DFT results

compound	symmetry	system	theory	remark	result
Ga2O3 (amorphous)	-	Ga atom (bonded to 5 O at 1.89 to 1.95 Å), quenched structure 1, no defects	HSE06 on r²SCAN geometries	such values missed their lab check; a learned potential made the glass	C_Q (e²qQ/h) of ⁷¹Ga 12.6 MHz
the gas-phase reaction HfF4(NHMe2) → HfF4 + HNMe2	-	-	ωB97M-V//PBE0-D3(BJ)	not checked against measurements	ΔH_diss(298 K) of the bond 116.6 kJ/mol; Gibbs free energy change of the reaction at 298 K and 1 bar 71 kJ/mol; Gibbs free energy change of the reaction at 500 K and 1 bar 38 kJ/mol; Gibbs free energy change of the reaction at 700 K and 1 bar 6 kJ/mol
neutral Be atom interacting with a neutral La atom in vacuum	-	ΔE = E_pair − ΣE_atom, lowest electronic state identified	scalar-relativistic LDA	not checked against measurements	interaction potential at an internuclear distance of 0.9 Å 74.86 eV; interaction potential at an internuclear distance of 1 Å 50.05 eV; interaction potential at an internuclear distance of 1.1 Å 33.08 eV; interaction potential at an internuclear distance of 1.2 Å 21.48 eV; interaction potential at an internuclear distance of 1.3 Å 13.73 eV; interaction potential at an internuclear distance of 1.4 Å 8.693 eV
gas-phase electron–MoClI collision process yielding the MoCl⁺ fragment ion, a neutral I atom and 2 free electrons	-	-	r²SCAN-D4//ωB97X-D3(BJ)	not checked against measurements; includes a large, rough spin-orbit shift	reaction threshold energy from thermochemistry at 0 K 10.99 eV
clean Si0.75Ge0.25(001)-2×1	-	band of the symmetric Si-H stretch of SiH3 bonded to Si (one mode per cell) at the reacting site after the step SiH4(g) → SiH3* + H* (at the two atoms of one dimer (bare Si and bare Si)), 2.4 nm² per periodic cell	DFT-PBEsol	not checked against measurements; the product may have lower forms	IR intensity per cell with the field normal to the surface 9.2 km/mol
amorphous indium gallium zinc oxide with an atomic ratio of In:Ga:Zn = 3:1:2	-	Zn atom (neighbours O at 1.88, 1.98 and 2.04 Å; nearest metal In at 2.95 Å; 2.06 Å from the defect) at an O vacancy (charge +1; the missing O was bonded to 1 In, 1 Ga and 2 Zn; nearest metals Ga at 2.0 Å, Zn at 2.1 Å, Zn at 2.3 Å, In at 2.6 Å and Ga at 3.3 Å)	DFT-r2SCAN	not checked against measurements; a learned potential made the glass; the isotropic part lacks core polarization; this form is never the stable one in HSE06	Fermi contact term a_iso for ⁶⁷Zn 176 MHz; ⁶⁷Zn HFC tensor principal value of least magnitude 168 MHz; ⁶⁷Zn hyperfine coupling Ayy (intermediate-magnitude principal value) 170 MHz; ⁶⁷Zn hyperfine tensor eigenvalue of greatest magnitude 189 MHz
gaseous TeCl2	-	name: tellurium dichloride	binary-encounter-Bethe (BEB) theory on Hartree-Fock orbitals with an ωB97M-V threshold	not checked against measurements	σ_ion (total, electron impact, 10 eV) 0.287 Å²; σ_ion (total, electron impact, 12 eV) 0.792 Å²; σ_ion (total, electron impact, 15 eV) 2.13 Å²; σ_ion (total, electron impact, 20 eV) 4.95 Å²; σ_ion (total, electron impact, 30 eV) 8.33 Å²; σ_ion (total, electron impact, 50 eV) 10.7 Å²
gas-phase reaction SiI2(CH3)2 → SiI(CH3)2 + I	-	-	r²SCAN+rVV10//PBE0-D3(BJ)	-	reaction enthalpy ΔrH at T = 298 K 305.3 kJ/mol
the gas-phase reaction Al(CH3CH(CH2)CH3)2(acac) → Al(CH3CH(CH2)CH3)2 + acac	-	acac: acetylacetonate	RPBE//PBE0-D3(BJ)	not checked against measurements	reaction enthalpy ΔrH at T = 298 K 481.4 kJ/mol
monoclinic HfO2	P21/c	interstitial N, net spin 0 μB at charge +1 and 1 μB at charge 0, in a metastable form at charge +1	HISS	a lower electronic state was found; such values missed their lab check	reorganization energy in charge state +1, from the optimized geometry of charge state 0 2.42 eV
gas-phase electron–C2HCl3 collision process yielding the CCl2CCl⁺ fragment ion, a neutral H atom and 2 free electrons	-	parent molecule: trichloroethylene	CCSD(T)//ωB97X-D3(BJ)	-	reaction threshold energy from thermochemistry at 0 K 13.55 eV
InGaZnO4 (amorphous)	-	H atom (neighbours Zn at 1.61 Å (which has 4 O), In at 1.98 Å (4 O); nearest O at 2.42 and 2.44 Å) with the most spin in its sphere at interstitial H (charge 0; as H on metal; nearest metals Zn at 1.6 Å, In at 2.0 Å, Zn at 2.5 Å, Zn at 2.7 Å and Ga at 3.0 Å)	HSE06 on r²SCAN geometries	a learned potential made the glass; the structure isn't a minimum in HSE06; this form is never the stable one in HSE06	local s spin magnetization inside the PAW sphere 0.168 electrons
the reaction NH* + O* → OH* + N* on Al-terminated Al3Ta(110)	-	-	harmonic transition-state theory on r²SCAN+rVV10//rev-vdW-DF2	the same calculation in rev-vdW-DF2 missed its lab check on barriers	common logarithm of the rate constant of the forward reaction in s⁻¹ per site, at 200 °C and unit coverages 1.0; common logarithm of the rate constant of the forward reaction in s⁻¹ per site, at 300 °C and unit coverages 3.1; common logarithm of the rate constant of the forward reaction in s⁻¹ per site, at 400 °C and unit coverages 4.5; log10 of the reverse rate constant in s⁻¹ at 300 °C, per site at unit coverages 12.4
silanol-terminated alpha-cristobalite SiO2 (101) surface, 4.9 OH nm⁻², all single silanols	-	etch step (*NH)3SiF + HF(g) + H2O(g) → (*NH)2SiF2 + *NH2 + H2O(g) (HF breaking the Si-N back bond, with H2O as the proton's relay; NH in place of three of the site's O neighbours), 1.63 nm² slab cell	r²SCAN+rVV10	not checked against measurements	pre-reaction coadsorption energy of both molecules, negative when bound -1.33 eV; reaction energy from the separated reactants to the separated products, at the best site found -0.73 eV; reaction energy before product desorption, relative to the separated reactants -1.18 eV
TaSe3	P21/m	r2SCAN structure, axes b < a < c	HSE06 + Boltzmann transport with a constant mean free path	not checked against measurements; without dispersion, so weakly bound layers or chains may lie too far apart; its Fermi surface is small, so slight doping could change this greatly	orbital magnetoresistance with the field perpendicular to the current (three-axis average, field × mean free path = 100 T nm) 3.8 %; orbital magnetoresistance with the field perpendicular to the current (three-axis average, field × mean free path = 1000 T nm) 150 %; orbital Δρ∥/ρ0 averaged over three axes at Bℓ = 100 T·nm 0.66 %; orbital Δρ∥/ρ0 averaged over three axes at Bℓ = 1000 T·nm 8.7 %
an extra Ru atom in amorphous Si3N4	-	mean over cells' lowest sites	r²SCAN+rVV10 on r²SCAN geometries	not checked against measurements; a learned potential made the glass; the guest binds to a flaw of the glass in some cells	double donor level (+1/+2) above Ev 0.54 eV; donor level (0/+1) above Ev 1.21 eV; acceptor level (-1/0) above Ev 1.88 eV
amorphous Si3N4 with surface densities of 4.3 NH2 and 4.3 NH per nm²	-	reaction [C11H19O2]* + MoCl5 → Cl* + [C11H19O2]MoCl4 at a full inhibitor layer of 2,2,6,6-tetramethyl-3,5-heptanedione (enol) (bound by Hthd + NH2* → C11H19O2* + NH3; 1.7 per nm²), in-plane cell area 1.16 nm², pressure of the gas 10 Pa	transition-state theory on r²SCAN+rVV10	not checked against measurements; a structure isn't fully relaxed; from a constrained structure, not a true saddle; its edge-sharing tetrahedra may be unusually reactive; its electronic state is in doubt; one patch of a glass that a learned potential made; the slab has a lower form; with estimated vibrations	log10 of the frequency factor for reaction of the adsorbed molecule in s⁻¹ at 400 °C 10.5; log10 of the first-order rate constant for reaction of the adsorbed species, in s⁻¹, at 400 °C -28.2
neutral N atom interacting with a neutral Tc atom in vacuum	-	ΔE = E_pair − ΣE_atom, lowest electronic state identified	scalar-relativistic ωB97M-V	not checked against measurements	interaction potential at an internuclear distance of 0.45 Å 832.7 eV; interaction potential at an internuclear distance of 0.5 Å 617.9 eV; interaction potential at an internuclear distance of 0.6 Å 349.5 eV; interaction potential at an internuclear distance of 0.7 Å 194.8 eV; interaction potential at an internuclear distance of 0.8 Å 105.7 eV; interaction potential at an internuclear distance of 0.9 Å 56.23 eV
Au	Fm-3m	Zn on Au's site at the intrinsic stacking fault on (111), relative to its site in the bulk	PBEsol on rescaled r²SCAN geometries (VASP)	not checked against measurements	site energy at 1.2 Å from the fault center (hexagonal stacking) -0.027 eV; site energy at 3.6 Å from the fault center (cubic stacking) -0.016 eV
gaseous tris(methylcyclopentadienyl)scandium (Sc(MeCp)3)	-	Sc atom (bonded to 15 C), free gas-phase molecule	r²SCAN+rVV10	-	shortest Sc–C bond length 2.50 Å; longest Sc–C bond 2.67 Å
dinickel silicide	Pnma	silicon monovacancy (V_Si)	RPBE + transition-state theory with r²SCAN vibrations	the same calculation in r2SCAN missed its lab check on diffusion in compounds; a lower path may exist	log₁₀ of the defect's own diffusivity parallel to a (cm²/s, not multiplied by defect concentration) at 300 °C -17.6
gas-phase dissociation SiEtCl⁻ → SiCl + C2H5⁻	-	-	ωB97M-V//ωB97X-D3(BJ)	not checked against measurements	dissociation energy D_0 4.04 eV
the gas-phase reaction Ga(nBu)Cl2 → GaHCl2 + C4H8	-	C4H8: 1-butene	ωB97M(2)//PBE0-D3(BJ)	not checked against measurements	reaction enthalpy ΔHr at T = 298 K 123.0 kJ/mol
shorted BaTiO3 FeCAP (P4mm phase, (001) orientation) with SrO-terminated SrRuO3(001) on both sides	-	17 cation planes thick, ending in TiO2, cubic perovskite SrRuO3 strained to fit the film, abrupt single-domain model, with Hf in place of all the outermost cations at its top interface, polarized away from the top interface	PBEsol on r²SCAN+rVV10 geometries	the same calculation in HSE06 missed its lab check; a band edge may be pinned at the Fermi level	Schottky barrier for electrons ΦBn (P away from the contact) 0.72 eV; electron injection barrier at the electrode to which the polarization points 0.13 eV; Φp (P pointing away from the interface) 1.09 eV; depth of the valence-band maximum below the electrode Fermi level (P toward the interface) 1.68 eV
gaseous BBr3(OMe2)	-	name: tribromo(dimethyl ether)boron	ωB97M-V//ωB97X-D3(BJ)	not checked against measurements	vertical ionization energy 9.50 eV; adiabatic ionization energy 9.02 eV; AEA (anion consists of loosely bound fragments) 1.98 eV; VDE of the anionic complex of weakly interacting fragments 5.21 eV
transition state of the gas-phase oxygen transfer CoCp(CO) + N2O → CoOCp(CO) + N2	-	elementary step 1/2, S = 1 spin surface	ωB97X-D3(BJ)	-	nitrogen–oxygen distance for the bond that the reaction cleaves 1.29 Å; Mayer bond index of the N-O bond that the reaction cleaves 1.21; cobalt–oxygen distance for the bond that the reaction forms 2.18 Å; Mayer bond order of the Co–O bond formed in the reaction 0.39
anatase TiO2 with 2 Mg for Ti and 2 O vacancies in 8 formula units	-	lowest arrangement found, stress-free, space group P21, the ideal anatase cell's axes a ≤ b, single domain at 0 K and fixed strain	r²SCAN+rVV10 with PBEsol's Born charges and ε∞	this method missed its lab check; the anatase cell is probably only metastable; the anatase cell is partly reconstructed	dielectric constant along c between fields of ±1 MV/cm 22.4; P_ind (1 MV/cm, c axis, stiffer polarity) 1.89 μC cm⁻²; stored energy density at 1 MV/cm along c (stiffer field polarity) 0.94 J/cm³; dielectric polarization induced by a c-axis bias of 1 MV/cm of the softer polarity 1.90 μC cm⁻²; c-axis energy storage density (ESD) at 1 MV/cm for the softer polarity 0.95 J/cm³
LiNbO3-type lithium metatantalate	-	chlorine interstitial defect (Cl_i)	G₀W₀@r²SCAN + r²SCAN relaxation energies	a lower state may be missing; a charge may not be stable; the host's gap is unsure; the guest may have taken a host atom's site; not converged with the cell's size; not checked against measurements	triple donor level (+2/+3) above Ev 2.07 eV; double donor level (+1/+2) above Ev 1.84 eV
gaseous Ni(NH2)2⁻	-	doublet, anion of: diamidonickel	ωB97X-D3(BJ)	a structure keeps a stray imaginary mode	q_Hirshfeld(Ni) -0.17 e; stockholder (Hirshfeld) charge on each amido group -0.41 e; Hirshfeld spin on Ni 0.89; Hirshfeld spin population on each NH2 ligand 0.05
tetragonal barium titanium oxide	P4mm	gallium dopant on a titanium site (Ga_Ti)	DFT-HSE06	the perfect host is probably unstable at 0 K; the host's gap is unsure; not checked against measurements	transition level (-1/+1) above Ev 0.39 eV; transition level (-1/+1) below Ec 2.98 eV
amorphous indium gallium zinc oxide with an atomic ratio of In:Ga:Zn = 1:3:2	-	O atom (bonded to 2 Ga and 1 Zn; 3.28 Å from the defect) at an O vacancy (charge 0; the missing O was bonded to 1 In, 1 Ga and 1 Zn; nearest metals Zn at 1.7 Å, In at 2.0 Å, Ga at 2.6 Å, Zn at 3.2 Å and Ga at 3.6 Å)	LAK on r²SCAN geometries	such values missed their lab check; a learned potential made the glass	nuclear quadrupole coupling constant C_Q of ¹⁷O 5.22 MHz
Cu	Fm-3m	Cl-P pair (Cl on Cu's site and P on Cu's site), 108-site supercell, 4.59 Å apart, on lattice sites 4.37 Å apart, sharing 2 host neighbours	RPBE on rescaled r²SCAN geometries	the same calculation in r2SCAN missed its lab check on indium's pairs in Cu and Ag	binding energy (positive for attraction) -0.051 eV